Computed values

Cu (space group Fm3̄m), randomly placed F atoms on Cu sites, 5.8 defects per 100 lattice sites / DFT-PBEsol (remark: many defects may have changed form on relaxing) / ρ: 8.87 g/cc / (V − V_perfect)/V_perfect at equal number of lattice sites (uncertainty ≥ 0.5 pp): 0.9 %
bare β-Ga2O3(010), ordered monolayer of the alcohol C10H5F17O (R-OH → RO* + H*, R = 1H,1H,2H,2H-perfluorodecyl, H* on a surface anion), 1.46 molecules per nm², 1 per cell / rev-vdW-DF2 (remark: this kind of calculation missed its lab check; such changes were mostly too negative; includes a rearrangement of the surface) / work function shift ΔΦ on coating (vacuum-level step, excluding band bending): 0.07 eV
In₂O₃ with an amorphous structure, In atom (bonded to 5 O; 2.10 Å from the defect) at an O vacancy (charge +2; the missing O was bonded to 3 In; nearest metals In at 2.0 Å, In at 2.1 Å, In at 2.2 Å, In at 3.4 Å and In at 3.6 Å) / LAK on r2SCAN geometries (remark: such values missed their lab check, which had only other elements; a learned potential made the glass) / ¹¹⁵In NQCC (C_Q): -174 MHz
added Zn atom in a-Ta₃₆Si₁₄N₅₀, starting positions at the largest voids, after relaxation, mean over sites / PBEsol on r2SCAN geometries (remark: the same calculation in r2SCAN missed its lab check; a learned potential made the glass; other atoms move most in some hops; the glass settled further at some sites; a lower path may be missing; an estimate, as the glass settled further at some sites; single hops understate the barrier to diffusion) / insertion energy at the transition state of the easiest hop, with respect to bulk Zn: 1.99 eV
amorphous In-Ga-Zn oxide (In:Ga:Zn = 10:1:1), O atom (bonded to 4 In at 2.13 to 2.31 Å), defect-free, quenched sample 6 / r2SCAN with semicore states (remark: such values missed their lab check; a learned potential made the glass) / ¹⁷O quadrupolar coupling constant C_Q: -1.75 MHz
AlN, substitutional Sr impurity at the Al site (Sr_Al), charge +2, spin 3/2, about Cs symmetry, nucleus: Al with 4 N at 1.85 to 1.92 Å, 1.92 Å from the atom with the most spin, mean of 2 alike / r2SCAN on HSE06 geometries (remark: the ground state is unsure; the isotropic part lacks core polarization) / ²⁷Al isotropic hyperfine coupling constant: -8.16 MHz / b(²⁷Al) = (A_∥ − A_iso)/2: 0.17 MHz
amorphous In-Ga-Zn oxide (In:Ga:Zn = 1:4:1), O atom (bonded to 3 Ga; 2.69 Å from the defect) at an O vacancy holding one H (charge -1; as H on metal; the missing O was bonded to 1 In and 2 Ga; nearest metals In at 1.7 Å, Ga at 1.9 Å, Ga at 1.9 Å, Ga at 3.2 Å and Ga at 3.6 Å) / DFT-r2SCAN (remark: not checked against measurements; a learned potential made the glass; metals trap two of the electrons, and in HSE06 such forms are almost never as stable as charge +1; without the cell's charged background, about 0.2 eV higher per unit of positive charge; with the core hole its sign may differ) / initial-state O 1s core-level binding energy shift relative to the O average in the defect-free film: 0.47 eV / change in the atom's initial-state O 1s binding energy on introducing the defect: 0.12 eV
monoclinic ZrO2 (space group P21/c), Mg on Zr's site next to N on O's site, charge +2, spin 1/2, on the O site with 3 Zr at a mean 2.09 Å, about C1 symmetry, nucleus: Zr with 7 O at 2.09 to 2.28 Å, 3.31 Å from the atom with the most spin / DFT-HSE06 (remark: the isotropic part is numerically unsure by about 3 MHz; the isotropic part lacks core polarization) / ⁹¹Zr principal hyperfine coupling constant of smallest magnitude: -14.1 MHz / ⁹¹Zr principal hyperfine coupling constant of intermediate magnitude: -14.5 MHz / ⁹¹Zr principal hyperfine coupling constant of largest magnitude: -22.7 MHz
amorphous In-Ga oxide (In:Ga = 1:1), Ga atom (bonded to 4 O at 1.82 to 1.91 Å) (the highest in coupling of 3 such), defect-free, quenched sample 6 / r2SCAN with semicore states (remark: such values missed their lab check; a learned potential made the glass) / ⁷¹Ga quadrupolar coupling constant C_Q: 18.0 MHz
gaseous YCp2(SiH3)⁻, doublet, anion of: bis(cyclopentadienyl)(silyl)yttrium / ωB97X-D3(BJ) / ZPE correction: 5.188 eV
layered hexagonal (held flat) ZnO with Ga on 8.33% of the cation sites and compensating vacancies on 4.17% of the cation sites, stress-free, one quasi-random Zn42Ga4O48 cell / DFT (LDA) (remark: not checked against measurements) / relative energy with respect to the wurtzite phase: 93.8 meV per formula unit
ordered Mg₀.₅Zn₀.₅Se (space group P4̄m2), substitutional Nb impurity at the Mg site (Nb_Mg), alloy with ordered site occupancies / r2SCAN+rVV10 with HSE06 band edges (remark: less sure for a partly filled d or f shell; a charge may not be stable; an unsure finite-size correction; the host's gap may be too narrow) / (+3/+2) thermodynamic transition level above the valence band edge: 0.28 eV / (+3/+2) thermodynamic transition level below the conduction band edge: 2.67 eV